Calculated properties

polar dissociation of an isolated SnCl₃(OH) molecule to SnCl₂(OH)⁺ and Cl⁻ by electron impact | r2SCAN-D4//ωB97X-D3(BJ) (remark: not checked against measurements) | thermochemical reaction threshold ΔE(0 K): 8.52 eV
pristine α-Al₂O₃(0001), surface Al atom (bonded to 3 O, and to O of the adsorbate; 0.3 Å above the adsorbate-free surface's top heavy atom) beside intact adsorbed acetone, adsorbate coverage of 0.73 per nm² | HSE06 ΔSCF on r2SCAN+rVV10 geometries (remark: its calibration, in a metal, may not carry over) | Al 2p3/2 core-level binding energy (CLBE, from the surface's pre-adsorption vacuum level, aligned to one measured peak): 78.41 eV
Ta₂O₅ (amorphous), reaction Ta-O + H2O → Ta-OH + H-O of one molecule with one Ta-O bond, one bond selected for low E_product, r = 1.92 Å, θ(Ta–O–Ta) = 143°, nearest neighbors of attacked Ta: 6 O, of leaving O: 2 Ta | r2SCAN+rVV10 (remark: this method missed its lab check on reaction energies; a learned potential made the glass; other bonds change too; the search is unsure in glasses with a metal; the attacked bond doesn't fully break) | Δ_rG at 25 °C and gas partial pressures of 1 bar each: -0.79 eV | Δ_rG at 400 °C and gas partial pressures of 1 bar each: -0.14 eV | Δ_rG at 900 °C and gas partial pressures of 1 bar each: 0.67 eV
bimolecular oxidative-addition reaction between RhCl(CO)₂(g) and CH₄(g) producing RhH(CH₃)Cl(CO)₂(g) | PBE0-D3(BJ)//ωB97X-D3(BJ) (remark: the same calculation in ωB97M-V missed its lab check on activation energies) | Δ‡H at 298 K (singlet PES, referenced to separated reactants): 63.6 kJ/mol
diamond cubic Si in Fd-3m, Mg migration by the interstitial mechanism, path: the lowest for long-range travel, charge +2 | r2SCAN (remark: this method missed its lab check) | lowest eigenvalue of the saddle-point elastic dipole tensor relative to the orientation-averaged ground state (positive for lattice expansion): -1.8 eV | second-largest eigenvalue of the migration dipole tensor P_sad − ⟨P_gs⟩, ground state averaged over its orientations, positive sign for dilation: 5.1 eV | largest eigenvalue of ΔP_ij = P_ij(saddle) − ⟨P_ij(ground state)⟩ averaged over orientations (positive for lattice expansion): 5.1 eV
amorphous SiO2 with 4.1 OH per nm², HfCl4 adsorbed on a full inhibitor layer of 1,2,4-triazole (bound by triazole + OH* → C2H2N3* + H2O; 3.4 per nm²), less one molecule per cell,, 1.45 nm² cell, gas at 10 Pa | transition-state theory on optB88-vdW//r2SCAN+rVV10 (remark: not checked against measurements; one patch of a glass that a learned potential made; the slab has a lower form; with estimated vibrations) | log10 of the equilibrium site occupancy (fraction of sites) by the intact molecule at 250 °C, neglecting reactions: 0.0
wurtzite AlN with Zn on 8.33% of the cation sites and Ti on 8.33% of the cation sites, (0001) film at -3% biaxial strain, one quasi-random Al40Zn4Ti4N48 cell | LDA (remark: the same calculation in r2SCAN+rVV10 missed its lab check) | electromechanical coupling coefficient k_t²: 3.6 %
low-density a-InGaZnO₄ (ρ = 5.53 g/cm³), In atom (bonded to 6 O at 2.05 to 2.35 Å), sample 5, generated by quenching, no defect introduced | HSE06 on r2SCAN geometries (remark: such values missed their lab check, which had only other elements; a learned potential made the glass) | nuclear quadrupole interaction constant C_Q(¹¹⁵In): -157 MHz